DFT results

HfTiSi2O8 (I-4m2) by SevenNet-0+D3(BJ) (machine-learned potential) => volume 10.4 Å³/atom
LiVF5 (C2/c) by r²SCAN => largest spin moment on one atom 0.970 μB
monoclinic ZnCo4O7 (C2/c, monoclinic) by PBE+U => net magnetic moment 0.00 μB/atom
diamond cubic Si by GGA-PBEsol => density 2.328 g/cm³, mean distance to the nearest neighbour 2.352 Å, lattice constant a 5.432 Å, mean distance from the Si site to its 4 nearest neighbours 2.352 Å; vs measured: density 2.32 g/cm³ (diamond, 295 K), a = 5.43 Å (face-centred cubic)
Mo2Te3S, sheet, +2.4% biaxial strain in its plane by DFT-LDA (remark: doubtful) => ionization energy 4.98 eV
VMoS2Se2 (P-6m2), on the lattice of TaMoS2Se2 by PBE+D3(BJ) => mean distance to the nearest neighbour 2.458 Å, mean distance from the V site to its 6 nearest neighbours 2.483 Å
HfV3Si4 (Pmm2), -1% biaxial strain in the (100) plane by GGA-PBE => density of states within about 0.2 eV of the Fermi level 0.597 states/eV per atom, energy relative to the unstrained cell 0.810 meV/atom, mean in-plane stress, positive in tension -1.015 GPa
tetragonal VWN2Se2 (P4/mmm, tetragonal), +3% biaxial strain in the (001) plane by PBE+D3(BJ) => theoretical band gap 0.00 eV
tetragonal Pb2TiSnO6 (P4/mmm, tetragonal) by SevenNet-l3i5+D3(BJ) (machine-learned potential) => formation energy -1.90 eV/atom
orthorhombic CaSnHf2O6 (Amm2, orthorhombic) by GGA-PBE => formation energy -2.97 eV/atom
orthorhombic CdBeSSe (Pmm2, orthorhombic) by HSE06+D3(BJ)-ATM+SOC => theoretical smallest direct gap 2.496 eV
tetragonal HfZr2GeO8 (I-4, tetragonal) by HSE06@PBE => theoretical smallest direct gap 6.357 eV